DFT results

r2SCAN predicts that Fe6CoZn [P4/mmm] has a formation energy per atom of 0.0 eV per atom.

r2SCAN+rVV10 predicts that AsS3 [P4_132, No. 213] has a bulk elastic modulus of 5 GPa.

r2SCAN gives Hf2Zr2WC5 [P63/mmc] a density ρ of 10.70 g/cm³, an energy relative to competing phases of 30 meV/atom, a cohesive energy (E_coh) of 7.85 eV per atom and a density of states at the Fermi level of 0.09 per eV per atom.

r2SCAN predicts that Ca9Cd2CoZr12O36 [P1] has a bulk elastic modulus of 141 GPa.

r2SCAN gives Sr32RhSn16 [Im-3m] a volume of 42 Å³/atom.

r2SCAN gives RbKSi4O9 [R3, No. 146] a density ρ of 2.42 g/cm³, an energy relative to competing phases of 32 meV/atom and a cohesive energy (E_coh) of 5.86 eV per atom.

r2SCAN+rVV10 gives K2SbAsF10 [P1, No. 1] a density ρ of 3.62 g/cm³, an energy relative to competing phases of 23 meV/atom and a cohesive energy (E_coh) of 3.89 eV per atom.

HSE06 predicts that Sn5O8 [P2_1/c, No. 14] has a calculated band gap E_g of 1.4 eV.

r2SCAN+rVV10 gives ordered Y2Te0.5S2.5 [C2, No. 5] a bulk elastic modulus of 70 GPa.

r2SCAN predicts that the (100) surface plane of Ta2VO6 [P4_2/mnm, No. 136] has a surface energy σ of 1.4 J/m2.

r2SCAN with the RPA's correction gives a neutral nitrogen vacancy (V(N)) in CaZrN2 [R-3m, No. 166] a V_N formation energy (RPA-corrected) of 3.17 eV.

r2SCAN+rVV10 predicts that CuIn2Al2F15 [P2_1/c, No. 14] has a density ρ of 4.40 g/cm³, an energy relative to competing phases of 15 meV/atom and a cohesive energy (E_coh) of 4.53 eV per atom.